DFT results

[DFT (PBEsol)] C4Cr2SiTi [P3m1, trigonal]: lowest optical-branch frequency at the BZ center (negative for an imaginary mode) = 124.3 1/cm
[HSE06 hybrid DFT] GeLi2Se3 [Imm2, orthorhombic], +2% equibiaxial strain in (001): lowest optical-branch frequency at the BZ center (negative for an imaginary mode) = 57.31 1/cm
[HISS] Au2RhSc [P4/mmm, tetragonal]: lowest optical-branch frequency at the BZ center (negative for an imaginary mode) = 96.61 1/cm
[HSE06 hybrid DFT] NiAs-type STi, +3% shear deformation between [11-20] and [1-100]: lowest optical-branch frequency at the BZ center (negative for an imaginary mode) = 254.3 1/cm
[DFT (PBEsol)] ordered AlP0.5Sb0.5 [Pmc21, orthorhombic], external pressure of 4 GPa: lowest optical-branch frequency at the BZ center (negative for an imaginary mode) = 42.80 1/cm, Tr(κL)/3 at 300 K = 19.56 W/mK, isotopically pure lattice thermal conductivity κ_pure at 300 K, averaged over x, y and z = 19.79 W/mK
[rev-vdW-DF2] 3R-S2Ta, -1% equibiaxial strain in (0001): lowest optical-branch frequency at the BZ center (negative for an imaginary mode) = 231.3 1/cm
[HSE06 hybrid DFT] KBeAs [P-6m2], on the lattice of KBeP: lowest optical-branch frequency at the BZ center (negative for an imaginary mode) = 115.9 1/cm
[DFT (PBEsol)] As2O3 [P31c, trigonal]: lowest optical-branch frequency at the BZ center (negative for an imaginary mode) = 53.89 1/cm, ε∞ (isotropic average) = 4.523, long-wavelength refractive index n∞ averaged over polarisation directions = 2.127, birefringence Δn (ne − no) = 0.311; vs lab value: As2O3 (claudetite, P21/c): size of the birefringence 0.14 (greatest minus least index); As2O3 (phase not stated): refractive index 1.755 (at 589 nm, cation coordination 3, mean if anisotropic)
[DFT (PBEsol)] ordered Nb0.75Ta0.25Mo [P4/mmm, tetragonal]: lowest optical-branch frequency at the BZ center (negative for an imaginary mode) = 59.82 1/cm, basal-plane ρe-ph at 300 K = 4.301 micro-ohm cm, c-axis electron-phonon resistivity at 300 K = 4.894 micro-ohm cm, e-ph coupling constant = 0.276, conduction-electron mean free path at 300 K = 15.56 nm
[HSE06 hybrid DFT] MgWRh2 [P4/mmm], +4.5% biaxial strain in the (100) plane: lowest optical-branch frequency at the BZ center (negative for an imaginary mode) = 109.6 1/cm
[r2SCAN meta-GGA] SSc3Zn [Pm-3m, cubic]: lowest optical-branch frequency at the BZ center (negative for an imaginary mode) = 50.76 1/cm
[SevenNet-l3i5 (machine-learned potential)] Ga2InN3 [P3m1, trigonal]: lowest optical-branch frequency at the BZ center (negative for an imaginary mode) = 54.70 1/cm
[DFT (PBEsol)] Bi2CaO6Pd [R3, rhombohedral], using the SrPdBi2O6 cell parameters: lowest optical-branch frequency at the BZ center (negative for an imaginary mode) = 65.85 1/cm
[DFT (PBEsol)] N2RuW [P3m1, trigonal]: lowest optical-branch frequency at the BZ center (negative for an imaginary mode) = 85.78 1/cm
[PET-OMAD-S (machine-learned potential)] GaIr2Mg [P4/mmm, tetragonal], -1.5% equibiaxial strain in (100): lowest optical-branch frequency at the BZ center (negative for an imaginary mode) = 80.33 1/cm
[r2SCAN+D3(BJ)-ATM] rhombohedral AlBiO3 [R3c, rhombohedral], +2.4% equibiaxial strain in (11-20): lowest optical-branch frequency at the BZ center (negative for an imaginary mode) = 62.03 1/cm, ε∞ (isotropic average) = 5.275, long-wavelength refractive index n∞ averaged over polarisation directions = 2.297
[DFT (PBEsol)] In4MgO8Zn [F-43m, cubic], -1.5% strain applied along the [111] axis: lowest optical-branch frequency at the BZ center (negative for an imaginary mode) = 76.60 1/cm, Tr(κL)/3 at 300 K = 16.95 W/mK, κL perpendicular to c at 300 K = 17.01 W/mK, κph ∥ c at 300 K = 16.83 W/mK, isotopically pure lattice thermal conductivity κ_pure at 300 K, averaged over x, y and z = 17.05 W/mK
[rigid-ion Morse (force field)] MgO3Si post-perovskite [Cmcm, orthorhombic]: lowest optical-branch frequency at the BZ center (negative for an imaginary mode) = 140.7 1/cm
[MACE-MPA-0 (machine-learned potential)] MgPt5 [P4/mmm, tetragonal], using the Pt5Ag cell parameters: lowest optical-branch frequency at the BZ center (negative for an imaginary mode) = 43.22 1/cm
[WC] CsNaO4Os [I-4, tetragonal]: lowest optical-branch frequency at the BZ center (negative for an imaginary mode) = 73.51 1/cm
[DFT (PBEsol)] Cl6GeRbSc [P312, trigonal]: lowest optical-branch frequency at the BZ center (negative for an imaginary mode) = 25.21 1/cm, ε∞ (isotropic average) = 3.263, long-wavelength refractive index n∞ averaged over polarisation directions = 1.806, birefringence Δn (ne − no) = -0.262
[DFT (PBEsol)] Mo2WB2 [P4/mbm]: lowest optical-branch frequency at the BZ center (negative for an imaginary mode) = 150.0 1/cm, basal-plane ρe-ph at 300 K = 18.82 micro-ohm cm, c-axis electron-phonon resistivity at 300 K = 28.31 micro-ohm cm, e-ph coupling constant = 0.668, conduction-electron mean free path at 300 K = 4.563 nm
[DFT (PBEsol)] P2Ru2Yb [I4/mmm, tetragonal]: lowest optical-branch frequency at the BZ center (negative for an imaginary mode) = 105.8 1/cm
[DFT-LDA] Ca2SeF2 [I4/mmm]: lowest optical-branch frequency at the BZ center (negative for an imaginary mode) = 105.9 1/cm
[MACE-MPA-0 (machine-learned potential)] OS8W3 [Cmmm, orthorhombic]: lowest optical-branch frequency at the BZ center (negative for an imaginary mode) = -570.7 1/cm
[CHGNet 0.3.0 (machine-learned potential)] ordered PbSe0.5Te0.5 [R-3m, rhombohedral], (0001)-plane biaxial strain: +3%, cell clamped out of plane: lowest optical-branch frequency at the BZ center (negative for an imaginary mode) = -45.94 1/cm
[r2SCAN+D3(BJ)] F6NO2P [C2/m, monoclinic]: lowest optical-branch frequency at the BZ center (negative for an imaginary mode) = 47.25 1/cm
[SevenNet-0 (machine-learned potential)] VZn3 [P63/mmc]: lowest optical-branch frequency at the BZ center (negative for an imaginary mode) = 61.53 1/cm
[DFT (PBEsol)] AgCNS [Pnnm, orthorhombic], -1.5% equibiaxial strain in (001): lowest optical-branch frequency at the BZ center (negative for an imaginary mode) = 17.57 1/cm
[PET-OMat-S (machine-learned potential)] HgMgSe3Zn [Pmm2, orthorhombic]: lowest optical-branch frequency at the BZ center (negative for an imaginary mode) = 23.24 1/cm, Tr(κL)/3 at 300 K = 1.758 W/mK, isotopically pure lattice thermal conductivity κ_pure at 300 K, averaged over x, y and z = 1.794 W/mK
[PET-OMAD-S+D3(BJ) (machine-learned potential)] CsKNa2Se2 [P4mm, tetragonal]: lowest optical-branch frequency at the BZ center (negative for an imaginary mode) = 64.90 1/cm, Tr(κL)/3 at 300 K = 1.111 W/mK, κL perpendicular to c at 300 K = 1.321 W/mK, κph ∥ c at 300 K = 0.692 W/mK, isotopically pure lattice thermal conductivity κ_pure at 300 K, averaged over x, y and z = 1.114 W/mK
[HSE06+D3] HSe2Ta [R3m, rhombohedral]: lowest optical-branch frequency at the BZ center (negative for an imaginary mode) = 162.7 1/cm